Simulation summary

gas-phase dissociative electron attachment e⁻ + YH(tBu)2 → YH(tBu) + tBu⁻ | PBE0-D3(BJ)//ωB97X-D3(BJ) (remark: not checked against measurements) | thermochemical threshold at 0 K: 2.58 eV
the gas-phase dissociative ionization e⁻ + YCl2(NHtBu) → YCl2 + NHtBu⁺ (rearranged) + 2 e⁻ | PBE0-D3(BJ)//ωB97X-D3(BJ) (remark: not checked against measurements) | thermochemical threshold at 0 K: 8.93 eV
gas-phase dissociative ionization e⁻ + Zr(vinyl)(NMe2)3 → Zr(vinyl)(NMe2)2⁺ + NMe2 + 2 e⁻ | r²SCAN-D4//ωB97X-D3(BJ) (remark: not checked against measurements) | thermochemical threshold at 0 K: 8.86 eV
gas-phase dissociative electron attachment e⁻ + RhCp(CO)(NCMe) → RhCp(NCMe)⁻ + CO, NCMe: acetonitrile | PBE0-D3(BJ)//ωB97X-D3(BJ) (remark: not checked against measurements) | thermochemical threshold at 0 K: 0.74 eV
gas-phase dissociative ionization e⁻ + HfCl3(NMe2) → HfCl3 + NMe2⁺ (rearranged) + 2 e⁻ | CCSD(T)//ωB97X-D3(BJ) (remark: not checked against measurements) | thermochemical threshold at 0 K: 10.01 eV
gas-phase ion-pair formation e⁻ + Te(NHMe)(NEtMe) → Te(NHMe)⁻ + NEtMe⁺ (rearranged) + e⁻ | B2GP-PLYP-D3(BJ)//ωB97X-D3(BJ) (remark: not checked against measurements) | thermochemical threshold at 0 K: 5.46 eV
gas-phase dissociative ionization e⁻ + NbCl5(py) → NbCl4(py)⁺ + Cl + 2 e⁻, py: pyridine | ωB97M-V//ωB97X-D3(BJ) (remark: not checked against measurements) | thermochemical threshold at 0 K: 10.03 eV
gas-phase dissociative electron attachment e⁻ + BMe2(CH2SiMe3) → BMe(CH2SiMe3) + CH3⁻ | r²SCAN-D4//ωB97X-D3(BJ) (remark: not checked against measurements) | thermochemical threshold at 0 K: 4.17 eV